Calculated properties

Within PBEsol, the (010) surface of NbCrTe5 in P21/m (9.6 Å film) is found to have a work function of 4.87 eV.